Computed values

Formula	Theory	Result
P63mc ZnO(11-20) on I-42d CaGeN2(001)	r2SCAN+rVV10 with HSE06 band edges	valence band offset (ZnO relative to CaGeN2) -0.169 eV; conduction band offset (ZnO relative to CaGeN2) -1.66 eV
BaSnO3(110) (Pm-3m) covered by ScNiSb(110) (F-43m), lattice match 4	r2SCAN+rVV10 with HSE06 band edges	valence band offset (ScNiSb relative to BaSnO3) 3.68 eV; conduction band offset (ScNiSb relative to BaSnO3) 1.45 eV